| Crystal | Symmetry | Case | Theory | Calculated energy band gap [eV] |
|---|---|---|---|---|
| intermetallic Ca2Zn3Al(10-10) surface | P6_3/mmc, hexagonal | 9.6 Å film | LDA | 0.00 |